- alpha-Al₂O₃ (space group R-3c, no. 167), defect pair of the H interstitial and a Ge-for-Al substitution, charge -1, spin 1/2, about C3 symmetry, nucleus: H with 1 Ge at 1.48 Å and 1 Al at 1.84 Å, part of the defect, 1.48 Å from the atom with the most spin: r2SCAN on HSE06 geometries A_iso(¹H) 144 MHz, ¹H dipolar hyperfine coupling T (A∥ = a_iso + 2T) 2.81 MHz, atomic spin population (Voronoi partitioning) 0.061 electrons
- α-quartz SiO₂ (space group P3₂21, no. 154), defect pair of the H interstitial and the F interstitial, charge +1, spin 1/2, about C1 symmetry, nucleus: H with 1 O at 1.01 Å, part of the defect, 4.11 Å from the atom with the most spin: DD-PBE0 on HSE06 geometries (remark: HSE06, which gave the structure, may spread the hole too far) A_iso(¹H) 0.47 MHz, ¹H dipolar hyperfine coupling T (A∥ = a_iso + 2T) 1.09 MHz, atomic spin population (Voronoi partitioning) 0.000 electrons